Q: What does DFT (PBE) give for a nanosheet of Bi3SbS6 (remark: doubtful)?
A: The electron affinity is 5.23 eV.

Q: What does SCAN give for the (100) surface of GaAlAs2 (Pmn21) (4.0 Å film)?
A: The electron affinity is 3.66 eV.

Task: estimate the SCAN result for the (0 1 0) ordered Hf0.5Ti0.5O2 surface (P2_1/m) (5.5 Å film) (remark: doubtful: the cell's symmetry or starting geometry may have kept it from a lower structure).
Answer: electron affinity 3.72 eV

Task: estimate the HSE06@PBE result for the (11-20) surface of GaAl2As3 (P3m1) (4.0 Å film).
Answer: electron affinity 3.41 eV

Q: What does rev-vdW-DF2 give for a sheet of PtSSe (C2/m) (3 layers)?
A: The electron affinity is 5.04 eV.

In experiments on Ta2O5 (phase not stated), the electron affinity is 3.3 eV.
Q: What does DFT (PBEsol) give for the (0 1 0) Ta2O5 surface (Cmmm) (13.0 Å film)?
A: The electron affinity is 4.72 eV.

Q: What does DFT-LDA give for a nanosheet of AgPb4O4Cl (P4/n) (1 layer)?
A: The electron affinity is 2.97 eV.

Task: estimate the PBE+D3 result for a nanosheet of ordered GaTe0.5Se0.5 (R3m) (4 layers) (remark: doubtful).
Answer: electron affinity 5.06 eV

Q: What does DFT-LDA give for a sheet of WSTe (R3m) (2 layers) (remark: doubtful)?
A: The electron affinity is 3.34 eV.

Task: estimate the HSE06 hybrid DFT result for a nanosheet of Sb3GaSe3STe2 (remark: doubtful).
Answer: electron affinity 4.43 eV

Q: What does PBE+D3(BJ) give for a nanosheet of ordered Bi2S0.5Se2.5 (Pm) (1 layer) (remark: doubtful)?
A: The electron affinity is 4.96 eV.

Task: estimate the DFT (PBEsol) result for the (0 1 0) PbSn2O3 surface (P2_1/m) (7.9 Å film).
Answer: electron affinity 3.52 eV